First-principles data

Formula & System & Method & Remark & Molecular adsorption energy (negative if bound) [eV] \\
\hline
amorphous SiO₂ with 4.1 OH/nm² & MoCl5 adsorbed on a full inhibitor layer of butanoic acid (bound by nPrCOOH + OH* → C4H7O2* + H2O; 3.4 per nm²), less one molecule per cell,, cell footprint 1.45 nm² & rev-vdW-DF2//r2SCAN+rVV10 & not checked against measurements; one patch of a glass that a learned potential made; the slab has a lower form & -1.03 \\
bare W(110) slab & TaCl5 adsorbed on a full inhibitor layer of (dimethylamino)trimethylsilane (bound by SiMe3(NMe2) → SiC5H14N* + ½ H2; 2.0 per nm²), cell footprint 1.48 nm² & rev-vdW-DF2//r2SCAN+rVV10 & not checked against measurements; it binds more strongly between the inhibitors & -0.59 \\
bare Ru(0001) slab & TiCl4 adsorbed on a full inhibitor layer of bis(dimethylamino)dimethylsilane (bound by SiMe2(NMe2)2 → SiC6H17N2* + ½ H2; 1.9 per nm²), cell footprint 1.57 nm² & r2SCAN+rVV10 & not checked against measurements; it binds more strongly between the inhibitors; the adsorbed precursor is ionized, so this holds only at about one per cell & -1.00 \\
a-Si₃N₄ with an areal density of 4.3 per nm² for NH₂ and 4.3 per nm² for NH & TiCl4 adsorbed on a full inhibitor layer of acetic acid (bound by AcOH + NH2* → C2H3O2* + NH3; 4.3 per nm²), cell footprint 1.16 nm² & optB88-vdW//r2SCAN+rVV10 & not checked against measurements; one patch of a glass that a learned potential made; the slab has a lower form & -1.05 \\